Compound & Space group & Theory & Remark & Mixing enthalpy with respect to P$\bar{6}$2m Y$_3$PdIn$_5$ and P$\bar{6}$2m Dy$_3$PdIn$_5$ [meV atom⁻¹] \\
\hline
DyY$_2$PdIn$_5$ & Amm2, No. 38 & HSE06 hybrid DFT & doubtful: it includes the strain energy of another functional's geometry & -1.600 \\